HgI2 on antimonene by r²SCAN+rVV10 → binding energy 9.56 meV/Å², spacing 3.72 Å, interface dipole 0.0987 eV
BN/MoxW1−xSe2 (x = 0.75) vdW heterojunction by r²SCAN+rVV10 → binding energy 17.3 meV/Å², spacing 3.49 Å, interface dipole -0.162 eV
BiTeI/ZnPS3 vdW heterojunction by r²SCAN+rVV10 → binding energy 11.6 meV/Å², spacing 3.61 Å, interface dipole 0.0250 eV
MoSe2/MoxW1−xTe2 (x = 0.75) vdW heterojunction by r²SCAN+rVV10 → binding energy 17.3 meV/Å², spacing 3.70 Å, interface dipole 0.0869 eV
ZrSeS/MoSeTe vdW heterojunction by r²SCAN+rVV10 (remark: unreliable, as it has next to no gap) → binding energy 15.7 meV/Å², spacing 3.61 Å, interface dipole 0.212 eV
Sb2Te2Se/InSe vdW heterojunction by r²SCAN+rVV10 → binding energy 13.3 meV/Å², spacing 3.56 Å, interface dipole -0.0614 eV
Sb2Te3/MoTeS vdW heterojunction by r²SCAN+rVV10 → binding energy 16.3 meV/Å², spacing 3.45 Å, interface dipole -0.150 eV
GaS on PbFI by r²SCAN+rVV10 → binding energy 10.9 meV/Å², spacing 3.64 Å, interface dipole 0.0250 eV
MoxW1−xSe2 (x = 0.75)/MoSe2 vdW heterojunction by r²SCAN+rVV10 → binding energy 17.3 meV/Å², spacing 3.54 Å, interface dipole 0.0149 eV
MoSeS on ZrS2 by r²SCAN+rVV10 → binding energy 15.5 meV/Å², spacing 3.35 Å, interface dipole -0.0250 eV
PtSeTe/WSeS vdW heterojunction by r²SCAN+rVV10 → binding energy 16.0 meV/Å², spacing 3.63 Å, interface dipole -0.107 eV
MoS2/GeS vdW heterojunction by r²SCAN+rVV10 → binding energy 18.5 meV/Å², spacing 3.25 Å, interface dipole 0.0635 eV
SnS/HfSe3 vdW heterojunction by r²SCAN+rVV10 (remark: unreliable, as it has next to no gap) → binding energy 17.3 meV/Å², spacing 3.47 Å, interface dipole -0.0763 eV
CF/MoTe2 vdW heterojunction by r²SCAN+rVV10 → binding energy 14.5 meV/Å², spacing 3.32 Å
SnS2/BiOBr vdW heterojunction by r²SCAN+rVV10 → binding energy 11.6 meV/Å², spacing 3.41 Å, interface dipole 0.0427 eV
WSeTe on MoSSe by r²SCAN+rVV10 → binding energy 17.8 meV/Å², spacing 3.78 Å, interface dipole -0.0918 eV